At the HSE06 hybrid DFT level, an As dangling bond (backed by one Al, one Ga and one In) near the interface of Al2O3 on As-terminated In0.5Ga0.5As(001) (1.1 Å into the In0.5Ga0.5As from interface 1, the upper As-terminated (001) face of In0.5Ga0.5As against Al2O3, total charge 0, reaction: As-H + H′2 → As-H′ + HH′) (remark: one path at one site in one model; an end point may not be fully relaxed; not checked against measurements) shows an E(initial) w.r.t. isolated passivated site (q = 0) + gas-phase H2 of 0.56 eV and an energy of the final configuration relative to an isolated uncharged passivated centre and one H2 molecule in vacuum of 0.56 eV. According to r2SCAN+rVV10, a near-interface Si dangling bond backed by three N, Si3N4 on the polar faces of Al0.25Ga0.75N (1.0 Å into the amorphous Si3N4 from interface 2, the N face, (000-1), of Al0.25Ga0.75N against Si3N4, total charge 0, reaction: Si-H + H′2 → Si-H′ + HH′) (remark: one path at one site in one model; not checked against measurements) has an E(initial) w.r.t. isolated passivated site (q = 0) + gas-phase H2 of 0.72 eV, a saddle-point energy measured from the neutral passivated site and a gas-phase H2 molecule at infinite separation of 2.45 eV and an energy of the final configuration relative to an isolated uncharged passivated centre and one H2 molecule in vacuum of 0.01 eV. At the HSE06+D3(BJ) level, an O dangling bond (backed by three Hf) near the interface of amorphous HfO2 on monolayer MoS2 (1.4 Å into the amorphous HfO2 from interface 2, total charge 0, reaction: O-H + H′2 → O-H′ + HH′) (remark: one path at one site in one model; not checked against measurements) shows an E(initial) w.r.t. isolated passivated site (q = 0) + gas-phase H2 of 0.22 eV and an energy of the final configuration relative to an isolated uncharged passivated centre and one H2 molecule in vacuum of 0.22 eV. At the HISS level, an As dangling bond on an As–As pair whose other back-bonds go to two Ga, near the Al2O3/As-terminated GaAs(001) interface (1.6 Å into the GaAs from interface 2, the lower As-terminated (001) face of GaAs against Al2O3, total charge 0, reaction: As-H + H′2 → As-H′ + HH′) (remark: one path at one site in one model; an end point may not be fully relaxed; the path dips below its start; not checked against measurements) shows an E(initial) w.r.t. isolated passivated site (q = 0) + gas-phase H2 of 0.23 eV.